DFT results

| compound | system | functional | remark | on-site spring constant k_min of titanium in the most compliant direction [eV/Å²] | on-site force constant of Ti along the intermediate principal axis [eV/Å²] | on-site spring constant k_max of titanium in the direction of greatest stiffness [eV/Å²] |
|---|---|---|---|---|---|---|
| 4H-silicon carbide | Ti-for-C substitution, 4H phase, off-center Ti_C(h) in the +2 charge state, akin to a vacancy-interstitial complex | PBEsol | from a small supercell, whose images affect the defect strongly | 19.6 | 27.0 | 30.3 |